Relaxed structures from a DFT study of a neutral Te atom on Si's site in clean Si(001)-2×1, strained by −1.5% in its plane

They can include metastable forms and reference structures, such as a clean host or a free molecule. Learned potentials proposed many of the starting structures, and made any amorphous part.

A slab (H32Si223Te), relaxed in r2SCAN+rVV10 with the first 64 atoms held:
256
Lattice="15.1441 0 0 0 15.1441 0 0 0 32.5" pbc="T T F"
H 1.122 1.893 6
H 2.664 1.893 6
H 4.908 1.893 6
H 6.45 1.893 6
H 8.694 1.893 6
H 10.236 1.893 6
H 12.48 1.893 6
H 14.022 1.893 6
H 1.122 5.679 6
H 2.664 5.679 6
H 4.908 5.679 6
H 6.45 5.679 6
H 8.694 5.679 6
H 10.236 5.679 6
H 12.48 5.679 6
H 14.022 5.679 6
H 1.122 9.465 6
H 2.664 9.465 6
H 4.908 9.465 6
H 6.45 9.465 6
H 8.694 9.465 6
H 10.236 9.465 6
H 12.48 9.465 6
H 14.022 9.465 6
H 1.122 13.251 6
H 2.664 13.251 6
H 4.908 13.251 6
H 6.45 13.251 6
H 8.694 13.251 6
H 10.236 13.251 6
H 12.48 13.251 6
H 14.022 13.251 6
Si 0 1.893 6.98
Si 3.786 1.893 6.98
Si 7.572 1.893 6.98
Si 11.358 1.893 6.98
Si 0 5.679 6.98
Si 3.786 5.679 6.98
Si 7.572 5.679 6.98
Si 11.358 5.679 6.98
Si 0 9.465 6.98
Si 3.786 9.465 6.98
Si 7.572 9.465 6.98
Si 11.358 9.465 6.98
Si 0 13.251 6.98
Si 3.786 13.251 6.98
Si 7.572 13.251 6.98
Si 11.358 13.251 6.98
Si 0 0 8.354
Si 3.786 0 8.354
Si 7.572 0 8.354
Si 11.358 0 8.354
Si 0 3.786 8.354
Si 3.786 3.786 8.354
Si 7.572 3.786 8.354
Si 11.358 3.786 8.354
Si 0 7.572 8.354
Si 3.786 7.572 8.354
Si 7.572 7.572 8.354
Si 11.358 7.572 8.354
Si 0 11.358 8.354
Si 3.786 11.358 8.354
Si 7.572 11.358 8.354
Si 11.358 11.358 8.354
Si 1.893 0.001 9.721
Si 5.679 0 9.73
Si 9.465 0 9.722
Si 13.252 0 9.73
Si 1.893 3.786 9.722
Si 5.679 3.786 9.73
Si 9.465 3.786 9.722
Si 13.251 3.786 9.73
Si 1.893 7.572 9.722
Si 5.679 7.572 9.73
Si 9.465 7.573 9.722
Si 13.251 7.572 9.73
Si 1.893 11.357 9.721
Si 5.679 11.358 9.73
Si 9.465 11.358 9.722
Si 13.251 11.358 9.73
Si 1.893 1.893 11.092
Si 5.678 1.893 11.107
Si 9.465 1.893 11.093
Si 13.253 1.893 11.107
Si 1.893 5.679 11.09
Si 5.678 5.679 11.107
Si 9.465 5.679 11.092
Si 13.252 5.679 11.107
Si 1.893 9.465 11.092
Si 5.678 9.466 11.107
Si 9.465 9.465 11.093
Si 13.252 9.465 11.107
Si 1.893 13.251 11.087
Si 5.678 13.251 11.108
Si 9.465 13.251 11.092
Si 13.252 13.251 11.108
Si 0.01 1.892 12.475
Si 3.777 1.893 12.475
Si 7.58 1.891 12.473
Si 11.351 1.892 12.473
Si 0.01 5.679 12.473
Si 3.776 5.679 12.473
Si 7.58 5.679 12.473
Si 11.35 5.679 12.473
Si 0.009 9.465 12.475
Si 3.776 9.466 12.475
Si 7.579 9.466 12.473
Si 11.35 9.467 12.473
Si 0.013 13.25 12.471
Si 3.773 13.252 12.471
Si 7.58 13.251 12.473
Si 11.35 13.251 12.473
Si 3.766 -0.001 13.848
Si 11.342 -0.001 13.848
Si 0.021 3.786 13.848
Si 3.772 3.787 13.848
Si 7.588 3.785 13.846
Si 11.351 3.786 13.847
Si 0.014 7.571 13.848
Si 3.765 7.572 13.848
Si 7.579 7.572 13.847
Si 11.342 7.573 13.846
Si 0.021 11.36 13.848
Si 3.769 11.361 13.847
Si 7.588 11.359 13.848
Si 11.349 11.36 13.849
Si 0.017 15.141 13.846
Si 7.581 15.143 13.849
Si 5.681 3.785 15.191
Si 9.47 3.782 15.245
Si 13.259 3.785 15.194
Si 5.671 7.573 15.194
Si 9.46 7.576 15.245
Si 13.249 7.573 15.191
Si 5.677 11.366 15.189
Si 9.469 11.361 15.25
Si 13.259 11.365 15.193
Si 5.671 15.137 15.193
Si 9.461 15.141 15.249
Si 13.254 15.136 15.188
Si 1.891 0.001 15.257
Si 1.897 3.786 15.256
Si 1.889 7.572 15.256
Si 1.895 11.357 15.257
Si 5.668 1.889 16.549
Si 13.268 1.884 16.547
Si 5.663 9.474 16.547
Si 13.262 9.47 16.549
Si 1.894 1.895 16.645
Si 9.467 1.892 16.633
Si 1.893 5.679 16.643
Si 5.671 5.677 16.555
Si 9.465 5.679 16.624
Si 13.259 5.681 16.555
Si 1.892 9.463 16.645
Si 9.463 9.466 16.633
Si 5.677 13.249 16.565
Si 1.893 13.251 16.642
Si 9.465 13.251 16.641
Si 13.253 13.253 16.565
Si 3.828 1.893 17.981
Si 7.523 1.876 17.954
Si 11.414 1.868 17.951
Si 15.105 1.894 17.981
Si 3.826 5.678 17.981
Si 7.533 5.678 17.957
Si 11.397 5.681 17.957
Si 15.104 5.68 17.981
Si 3.825 9.463 17.981
Si 7.516 9.49 17.952
Si 11.407 9.482 17.954
Si 15.102 9.465 17.981
Si 3.825 13.247 17.979
Si 7.533 13.248 17.977
Si 11.398 13.254 17.977
Si 15.106 13.255 17.979
Si 7.45 3.776 19.319
Si 11.45 3.771 19.306
Si 7.481 7.587 19.307
Si 11.48 7.582 19.319
Si 11.397 11.361 19.349
Si 7.533 15.142 19.35
Si 11.436 0 19.36
Si 15.103 0.003 19.358
Si 3.83 3.788 19.36
Si 15.059 3.789 19.358
Si 3.872 7.569 19.359
Si 15.1 7.571 19.36
Si 3.827 11.355 19.358
Si 7.494 11.358 19.36
Si 15.062 11.361 19.352
Si 3.868 15.142 19.352
Si 9.453 3.587 20.454
Si 9.477 7.771 20.455
Si 1.92 0.001 20.608
Si 9.483 -0.001 20.614
Si 1.868 3.784 20.609
Si 1.918 7.574 20.609
Si 1.866 11.357 20.608
Si 9.448 11.359 20.614
Si 13.275 0.008 20.85
Si 5.655 11.35 20.85
Si 13.223 11.362 20.837
Si 5.707 15.141 20.837
Si 5.654 3.782 20.865
Si 13.224 3.786 20.861
Si 5.706 7.572 20.862
Si 13.276 7.577 20.865
Te 9.463 5.679 21.91
Si 1.894 1.892 21.963
Si 9.48 1.859 22.004
Si 1.892 5.679 21.956
Si 1.892 9.466 21.963
Si 9.449 9.499 22.004
Si 1.893 13.251 21.958
Si 9.465 13.251 21.963
Si 5.692 1.879 22.262
Si 13.234 1.896 22.277
Si 5.697 5.678 22.286
Si 13.232 5.68 22.285
Si 5.696 9.463 22.277
Si 13.238 9.479 22.262
Si 5.686 13.25 22.254
Si 13.245 13.252 22.254
Si 3.689 1.777 23.514
Si 11.237 1.862 23.543
Si 0.101 2.009 23.515
Si 7.679 2.016 23.532
Si 0.106 5.567 23.513
Si 3.678 5.792 23.514
Si 3.685 9.348 23.515
Si 11.251 9.343 23.532
Si 7.692 9.497 23.543
Si 0.097 9.582 23.514
Si 0.101 13.14 23.509
Si 7.68 13.139 23.515
Si 3.686 13.361 23.509
Si 11.251 13.363 23.515
Si 7.581 5.583 23.753
Si 11.347 5.775 23.751
Si 0.99 0.002 24.252
Si 8.569 0.001 24.252
Si 2.799 3.782 24.258
Si 0.986 7.577 24.258
Si 2.797 11.356 24.253
Si 10.361 11.357 24.253
Si 10.522 3.791 24.657
Si 8.405 7.568 24.658
Si 10.774 0.02 24.97
Si 0.588 3.787 25.012
Si 3.197 7.571 25.013
Si 8.156 11.338 24.97
Si 0.585 11.362 25.008
Si 3.202 15.14 25.008
Si 8.162 3.749 25.078
Si 10.766 7.609 25.077

A slab (H32Si223Te), relaxed in r2SCAN+rVV10 with the first 64 atoms held:
256
Lattice="15.1441 0 0 0 15.1441 0 0 0 32.5" pbc="T T F"
H 1.122 1.893 6
H 2.664 1.893 6
H 4.908 1.893 6
H 6.45 1.893 6
H 8.694 1.893 6
H 10.236 1.893 6
H 12.48 1.893 6
H 14.022 1.893 6
H 1.122 5.679 6
H 2.664 5.679 6
H 4.908 5.679 6
H 6.45 5.679 6
H 8.694 5.679 6
H 10.236 5.679 6
H 12.48 5.679 6
H 14.022 5.679 6
H 1.122 9.465 6
H 2.664 9.465 6
H 4.908 9.465 6
H 6.45 9.465 6
H 8.694 9.465 6
H 10.236 9.465 6
H 12.48 9.465 6
H 14.022 9.465 6
H 1.122 13.251 6
H 2.664 13.251 6
H 4.908 13.251 6
H 6.45 13.251 6
H 8.694 13.251 6
H 10.236 13.251 6
H 12.48 13.251 6
H 14.022 13.251 6
Si 0 1.893 6.98
Si 3.786 1.893 6.98
Si 7.572 1.893 6.98
Si 11.358 1.893 6.98
Si 0 5.679 6.98
Si 3.786 5.679 6.98
Si 7.572 5.679 6.98
Si 11.358 5.679 6.98
Si 0 9.465 6.98
Si 3.786 9.465 6.98
Si 7.572 9.465 6.98
Si 11.358 9.465 6.98
Si 0 13.251 6.98
Si 3.786 13.251 6.98
Si 7.572 13.251 6.98
Si 11.358 13.251 6.98
Si 0 0 8.354
Si 3.786 0 8.354
Si 7.572 0 8.354
Si 11.358 0 8.354
Si 0 3.786 8.354
Si 3.786 3.786 8.354
Si 7.572 3.786 8.354
Si 11.358 3.786 8.354
Si 0 7.572 8.354
Si 3.786 7.572 8.354
Si 7.572 7.572 8.354
Si 11.358 7.572 8.354
Si 0 11.358 8.354
Si 3.786 11.358 8.354
Si 7.572 11.358 8.354
Si 11.358 11.358 8.354
Si 1.893 0 9.722
Si 5.679 0 9.729
Si 9.465 0 9.723
Si 13.251 0 9.728
Si 1.893 3.785 9.723
Si 5.679 3.785 9.729
Si 9.465 3.785 9.722
Si 13.251 3.786 9.73
Si 1.893 7.572 9.723
Si 5.679 7.572 9.729
Si 9.465 7.572 9.723
Si 13.251 7.572 9.73
Si 1.893 11.359 9.723
Si 5.679 11.359 9.73
Si 9.465 11.359 9.723
Si 13.251 11.358 9.73
Si 1.892 1.892 11.093
Si 5.679 1.892 11.106
Si 9.466 1.893 11.094
Si 13.251 1.891 11.105
Si 1.891 5.679 11.092
Si 5.679 5.679 11.105
Si 9.467 5.679 11.092
Si 13.251 5.679 11.106
Si 1.891 9.466 11.092
Si 5.679 9.465 11.105
Si 9.467 9.466 11.092
Si 13.251 9.465 11.106
Si 1.892 13.252 11.094
Si 5.679 13.252 11.106
Si 9.466 13.251 11.094
Si 13.251 13.253 11.105
Si 0.006 1.89 12.473
Si 3.778 1.89 12.473
Si 7.58 1.89 12.473
Si 11.352 1.891 12.474
Si 0.007 5.678 12.475
Si 3.778 5.677 12.471
Si 7.581 5.677 12.471
Si 11.351 5.678 12.475
Si 0.007 9.466 12.475
Si 3.778 9.467 12.471
Si 7.581 9.467 12.471
Si 11.351 9.466 12.475
Si 0.006 13.254 12.474
Si 3.778 13.254 12.473
Si 7.58 13.254 12.473
Si 11.352 13.253 12.474
Si 0.005 3.783 13.846
Si 3.769 3.784 13.846
Si 7.584 3.784 13.845
Si 11.349 3.784 13.847
Si 0.012 7.572 13.849
Si 3.772 7.572 13.842
Si 7.592 7.572 13.842
Si 11.351 7.572 13.849
Si 0.005 11.361 13.846
Si 3.769 11.36 13.846
Si 7.584 11.36 13.846
Si 11.349 11.36 13.847
Si 0.014 0 13.853
Si 3.775 0 13.852
Si 7.588 0 13.851
Si 11.348 0 13.851
Si 5.682 0 15.2
Si 13.253 0 15.202
Si 1.886 3.775 15.242
Si 5.676 3.775 15.191
Si 9.466 3.775 15.242
Si 13.249 3.784 15.203
Si 1.896 7.572 15.247
Si 5.683 7.572 15.184
Si 9.469 7.572 15.248
Si 13.254 7.572 15.204
Si 1.885 11.37 15.242
Si 5.676 11.369 15.191
Si 9.466 11.369 15.242
Si 13.249 11.359 15.203
Si 1.897 0 15.253
Si 9.468 0 15.253
Si 5.68 5.678 16.542
Si 5.68 9.466 16.542
Si 1.891 1.892 16.641
Si 5.679 1.891 16.568
Si 9.467 1.891 16.641
Si 13.25 1.891 16.568
Si 1.873 5.671 16.621
Si 9.486 5.67 16.622
Si 13.254 5.679 16.568
Si 1.873 9.474 16.621
Si 9.486 9.473 16.623
Si 13.253 9.465 16.568
Si 1.89 13.253 16.64
Si 5.679 13.253 16.568
Si 9.467 13.252 16.64
Si 13.25 13.252 16.568
Si 3.819 5.626 17.94
Si 7.541 5.627 17.942
Si 3.819 9.52 17.94
Si 7.54 9.517 17.942
Si 3.824 1.888 17.978
Si 7.534 1.885 17.978
Si 11.395 1.893 17.98
Si 15.105 1.889 17.978
Si 11.4 5.671 17.983
Si 15.106 5.678 17.985
Si 11.4 9.472 17.983
Si 15.106 9.466 17.985
Si 3.823 13.258 17.977
Si 7.535 13.259 17.977
Si 11.394 13.251 17.98
Si 15.105 13.255 17.978
Si 3.625 7.573 19.194
Si 7.699 7.572 19.208
Si 11.417 7.571 19.345
Si 3.818 0.001 19.361
Si 7.5 0 19.366
Si 11.393 -0.001 19.352
Si 15.072 0 19.359
Si 3.846 3.773 19.369
Si 7.55 3.771 19.364
Si 11.433 3.781 19.363
Si 15.1 3.781 19.35
Si 15.07 7.572 19.363
Si 3.845 11.373 19.369
Si 7.549 11.373 19.363
Si 11.432 11.362 19.363
Si 15.1 11.362 19.351
Si 1.871 0 20.63
Si 9.449 -0.001 20.626
Si 1.898 3.774 20.624
Si 9.49 3.774 20.635
Si 1.897 11.369 20.625
Si 9.49 11.367 20.635
Si 1.848 7.573 20.678
Si 9.499 7.571 20.66
Si 5.651 0.001 20.843
Si 13.224 -0.001 20.832
Si 5.707 3.74 20.831
Si 13.277 3.783 20.843
Si 13.231 7.572 20.85
Si 5.706 11.407 20.831
Si 13.277 11.359 20.843
Te 5.649 7.573 20.879
Si 1.887 1.89 21.98
Si 9.461 1.883 21.983
Si 1.908 5.649 21.985
Si 9.472 5.661 21.981
Si 1.907 9.494 21.988
Si 9.472 9.48 21.982
Si 1.886 13.254 21.978
Si 9.46 13.258 21.982
Si 13.249 1.886 22.248
Si 13.249 13.256 22.248
Si 5.676 1.873 22.283
Si 13.255 5.676 22.255
Si 13.254 9.468 22.256
Si 5.674 13.272 22.283
Si 5.703 5.443 22.455
Si 5.704 9.703 22.454
Si 0.092 1.778 23.513
Si 7.681 1.776 23.531
Si 3.67 2.003 23.525
Si 11.26 1.993 23.512
Si 11.261 5.575 23.519
Si 0.11 5.769 23.511
Si 0.108 9.373 23.514
Si 11.26 9.57 23.52
Si 3.669 13.141 23.525
Si 11.259 13.152 23.51
Si 0.092 13.364 23.512
Si 7.68 13.366 23.531
Si 3.641 5.536 23.576
Si 7.738 5.785 23.573
Si 7.738 9.358 23.573
Si 3.641 9.607 23.577
Si 2.789 0 24.256
Si 10.374 0.001 24.264
Si 0.964 3.768 24.279
Si 8.577 3.76 24.302
Si 2.863 7.572 24.336
Si 10.396 7.573 24.295
Si 0.963 11.373 24.281
Si 8.575 11.382 24.302
Si 8.168 -0.001 25.024
Si 10.795 3.78 24.999
Si 0.625 7.57 24.965
Si 10.793 11.367 24.998
Si 0.582 15.142 24.997
Si 3.17 3.747 25.061
Si 8.183 7.571 25.073
Si 3.169 11.396 25.06

A slab (H32Si223Te), relaxed in r2SCAN+rVV10 with the first 64 atoms held:
256
Lattice="15.1441 0 0 0 15.1441 0 0 0 32.5" pbc="T T F"
H 1.122 1.893 6
H 2.664 1.893 6
H 4.908 1.893 6
H 6.45 1.893 6
H 8.694 1.893 6
H 10.236 1.893 6
H 12.48 1.893 6
H 14.022 1.893 6
H 1.122 5.679 6
H 2.664 5.679 6
H 4.908 5.679 6
H 6.45 5.679 6
H 8.694 5.679 6
H 10.236 5.679 6
H 12.48 5.679 6
H 14.022 5.679 6
H 1.122 9.465 6
H 2.664 9.465 6
H 4.908 9.465 6
H 6.45 9.465 6
H 8.694 9.465 6
H 10.236 9.465 6
H 12.48 9.465 6
H 14.022 9.465 6
H 1.122 13.251 6
H 2.664 13.251 6
H 4.908 13.251 6
H 6.45 13.251 6
H 8.694 13.251 6
H 10.236 13.251 6
H 12.48 13.251 6
H 14.022 13.251 6
Si 0 1.893 6.98
Si 3.786 1.893 6.98
Si 7.572 1.893 6.98
Si 11.358 1.893 6.98
Si 0 5.679 6.98
Si 3.786 5.679 6.98
Si 7.572 5.679 6.98
Si 11.358 5.679 6.98
Si 0 9.465 6.98
Si 3.786 9.465 6.98
Si 7.572 9.465 6.98
Si 11.358 9.465 6.98
Si 0 13.251 6.98
Si 3.786 13.251 6.98
Si 7.572 13.251 6.98
Si 11.358 13.251 6.98
Si 0 0 8.354
Si 3.786 0 8.354
Si 7.572 0 8.354
Si 11.358 0 8.354
Si 0 3.786 8.354
Si 3.786 3.786 8.354
Si 7.572 3.786 8.354
Si 11.358 3.786 8.354
Si 0 7.572 8.354
Si 3.786 7.572 8.354
Si 7.572 7.572 8.354
Si 11.358 7.572 8.354
Si 0 11.358 8.354
Si 3.786 11.358 8.354
Si 7.572 11.358 8.354
Si 11.358 11.358 8.354
Si 1.893 0 9.723
Si 5.679 0 9.729
Si 9.465 0 9.722
Si 13.251 0 9.728
Si 1.893 3.785 9.723
Si 5.679 3.785 9.729
Si 9.465 3.785 9.723
Si 13.251 3.785 9.73
Si 1.893 7.572 9.723
Si 5.679 7.572 9.729
Si 9.465 7.572 9.723
Si 13.251 7.572 9.73
Si 1.893 11.359 9.723
Si 5.679 11.359 9.73
Si 9.465 11.359 9.723
Si 13.251 11.358 9.73
Si 1.892 1.893 11.094
Si 5.679 1.892 11.106
Si 9.466 1.892 11.094
Si 13.251 1.891 11.105
Si 1.891 5.679 11.092
Si 5.679 5.679 11.105
Si 9.467 5.679 11.092
Si 13.251 5.679 11.106
Si 1.891 9.466 11.092
Si 5.679 9.465 11.105
Si 9.467 9.465 11.093
Si 13.251 9.465 11.106
Si 1.892 13.252 11.094
Si 5.679 13.252 11.106
Si 9.466 13.252 11.094
Si 13.251 13.253 11.105
Si 0.006 1.89 12.474
Si 3.778 1.891 12.473
Si 7.58 1.89 12.473
Si 11.352 1.89 12.474
Si 0.007 5.678 12.475
Si 3.777 5.677 12.471
Si 7.581 5.677 12.471
Si 11.351 5.679 12.475
Si 0.007 9.466 12.475
Si 3.777 9.467 12.471
Si 7.581 9.467 12.472
Si 11.351 9.466 12.475
Si 0.006 13.253 12.474
Si 3.778 13.254 12.473
Si 7.58 13.254 12.473
Si 11.352 13.254 12.474
Si 0.009 3.784 13.847
Si 3.774 3.785 13.846
Si 7.589 3.784 13.846
Si 11.353 3.783 13.846
Si 0.007 7.572 13.849
Si 3.766 7.572 13.843
Si 7.586 7.572 13.843
Si 11.346 7.572 13.849
Si 0.009 11.36 13.847
Si 3.774 11.36 13.845
Si 7.589 11.36 13.846
Si 11.353 11.361 13.846
Si 0.01 0 13.851
Si 3.77 0 13.851
Si 7.583 0 13.851
Si 11.344 0 13.853
Si 5.676 0 15.2
Si 13.25 0 15.202
Si 1.892 3.775 15.243
Si 5.682 3.775 15.192
Si 9.473 3.774 15.242
Si 13.253 3.784 15.203
Si 1.889 7.572 15.248
Si 5.676 7.572 15.184
Si 9.462 7.572 15.247
Si 13.248 7.572 15.204
Si 1.892 11.369 15.242
Si 5.682 11.369 15.192
Si 9.473 11.369 15.242
Si 13.253 11.36 15.203
Si 1.89 0 15.253
Si 9.461 0 15.253
Si 5.678 5.678 16.542
Si 5.678 9.466 16.543
Si 1.891 1.892 16.64
Si 5.679 1.891 16.568
Si 9.467 1.891 16.64
Si 13.253 1.892 16.568
Si 1.873 5.671 16.623
Si 9.485 5.67 16.622
Si 13.249 5.679 16.568
Si 1.872 9.474 16.622
Si 9.485 9.473 16.621
Si 13.249 9.465 16.568
Si 1.891 13.253 16.641
Si 5.679 13.253 16.568
Si 9.467 13.252 16.641
Si 13.252 13.253 16.567
Si 3.819 5.627 17.942
Si 7.539 5.625 17.941
Si 3.817 9.517 17.942
Si 7.539 9.518 17.941
Si 3.823 1.885 17.977
Si 7.535 1.886 17.977
Si 11.397 1.889 17.978
Si 15.108 1.893 17.98
Si 11.396 5.678 17.985
Si 15.102 5.672 17.984
Si 11.396 9.466 17.986
Si 15.103 9.473 17.983
Si 3.824 13.26 17.977
Si 7.534 13.256 17.977
Si 11.397 13.255 17.977
Si 15.107 13.251 17.98
Si 3.659 7.572 19.208
Si 7.733 7.571 19.195
Si 15.086 7.572 19.346
Si 3.858 0 19.366
Si 7.539 -0.001 19.36
Si 11.43 0 19.358
Si 15.109 0 19.352
Si 3.809 3.771 19.364
Si 7.513 3.771 19.369
Si 11.402 3.782 19.35
Si 15.07 3.782 19.363
Si 11.432 7.572 19.364
Si 3.808 11.374 19.364
Si 7.512 11.372 19.369
Si 11.401 11.364 19.351
Si 15.07 11.363 19.362
Si 1.909 0 20.626
Si 9.486 0 20.628
Si 1.868 3.777 20.635
Si 9.461 3.775 20.624
Si 1.868 11.37 20.635
Si 9.46 11.371 20.624
Si 1.86 7.573 20.661
Si 9.51 7.571 20.68
Si 5.707 -0.001 20.843
Si 13.278 0.001 20.832
Si 5.651 3.737 20.831
Si 13.225 3.785 20.843
Si 5.65 11.406 20.832
Si 13.225 11.361 20.842
Te 5.709 7.572 20.88
Si 13.271 7.572 20.85
Si 1.898 1.885 21.981
Si 9.472 1.89 21.977
Si 9.451 5.648 21.988
Si 1.887 5.664 21.983
Si 1.887 9.483 21.981
Si 9.45 9.497 21.984
Si 1.897 13.261 21.984
Si 9.47 13.256 21.98
Si 13.253 1.888 22.248
Si 13.253 13.258 22.247
Si 5.684 1.871 22.283
Si 13.248 5.676 22.256
Si 13.248 9.469 22.254
Si 5.681 13.272 22.284
Si 5.654 5.442 22.454
Si 5.654 9.702 22.456
Si 3.678 1.777 23.53
Si 11.265 1.779 23.512
Si 0.099 1.991 23.51
Si 7.69 2.002 23.523
Si 0.098 5.573 23.521
Si 11.25 5.768 23.515
Si 11.249 9.376 23.511
Si 0.097 9.568 23.518
Si 0.097 13.15 23.512
Si 7.688 13.142 23.526
Si 3.676 13.369 23.533
Si 11.266 13.368 23.513
Si 7.717 5.537 23.577
Si 3.62 5.788 23.574
Si 3.62 9.361 23.573
Si 7.717 9.608 23.576
Si 8.572 0 24.256
Si 2.786 3.763 24.304
Si 10.393 3.769 24.282
Si 0.96 7.57 24.294
Si 8.491 7.573 24.338
Si 2.778 11.385 24.302
Si 10.394 11.377 24.277
Si 0.982 15.142 24.264
Si 3.189 0.002 25.025
Si 10.78 0.002 25.002
Si 0.567 3.776 24.998
Si 10.729 7.575 24.96
Si 0.56 11.364 25.001
Si 8.185 3.746 25.06
Si 3.173 7.575 25.074
Si 8.189 11.397 25.06
